{"formula": "Ni2InBi", "sg": "P-6m2", "xc": "HISS", "DOS within ~0.4 eV of EF [states/eV per atom]": 0.349}
{"formula": "ZrHfS3Te", "sg": "Cm", "xc": "r²SCAN+D3(BJ)", "DOS within ~0.4 eV of EF [states/eV per atom]": 0.165}